First-principles data

We ran DFT-r2SCAN on the Mn3As2 (101) surface in C2/m, no. 12 (As termination above As and 2 Mn) and found that its work function is 4.50 eV.